With hybrid DFT (HSE06), we obtain for the (110) surface plane of Rb2TeSe2 (Cmc21) (19.0 Å film) an electron affinity (EA) of 2.66 eV.
With DFT-PBEsol, we obtain for the (100) surface plane of V-Pt-Ni compound V2PtNi8 (C2/m) (12.4 Å film) a workfunction of 4.81 eV.
Calculations on the titanium ruthenium germanide TiRu4Ge3 (Pmmm) with MACE-MPA-0 (machine-learned potential) yield a volume per atom of 13.9 Å³ per atom.
With DFT-PBEsol, we obtain for the (100) surface plane of Na2ZnSiSe4 (I-4) (10.0 Å film) an electron affinity (EA) of 3.50 eV.